Calculated properties

Within HSE06, C on N's site next to N on O's site in Si2N2O [Cmc21] (charge -1, spin 1/2, about C1 symmetry, nucleus: Si with 1 O at 1.63 Å, 2 N at 1.73 Å and 1 C at 1.79 Å, 1.79 Å from the atom with the most spin) is found to have a net spin on the atom (in its Voronoi cell) of 0.020 electrons, a net s spin on the atom (in its PAW sphere) of -0.004 electrons, a net p spin on the atom (in its PAW sphere) of -0.004 electrons and a net d spin on the atom (in its PAW sphere) of 0.010 electrons.